Calculated properties

*CH$_{3}$CH$_{2}$OH → *CH$_{3}$CH$_{2}$O + *H on PF$_{3}$*-precovered Ru(0001), 2.9 PF$_{3}$* nm⁻², 1.02 nm² cell / RPBE//rev-vdW-DF2 / activation barrier relative to the adsorbed reactant: 0.91 eV / reverse barrier height, E$_{b}$,rev, from products at infinite separation on the surface: 1.31 eV / E$_{TS}$(covered) − E$_{TS}$(clean), both relative to the gas phase: 0.05 eV
reaction Rh(acac)(cod)* → Rh(acac)* + cod* on Rh(111) precovered with 5.7 NH per nm², 1.57 nm² cell, acac: acetylacetonate, cod: 1,5-cyclooctadiene / r2SCAN+rVV10//rev-vdW-DF2 (remark: the same calculation in rev-vdW-DF2 missed its lab check on clean surfaces' barriers; only an estimate, as no saddle converged; the slab's lower magnetic state isn't used) / activation barrier relative to the adsorbed reactant: 1.97 eV
reaction Ir(EtCp)(cod)* → Ir(cyclo[CCH2CH2CHCHCH2CH2CH])(EtCp)* + H* on Ir(211) precovered with 1.1 (EtCp) per nm², 1.82 nm² cell, cod: 1,5-cyclooctadiene / RPBE//rev-vdW-DF2 (remark: the layer rearranges into a higher form than its reference, and a lower one may exist; an adsorbate's ring lies on the surface, and has nearly left its metal; the barrier may be far too high, as the path may not begin at the reactant's lowest pose; the search may have missed a lower arrangement of the layer; the reactant is unbound in this method, so this means little) / activation barrier relative to the adsorbed reactant: 1.10 eV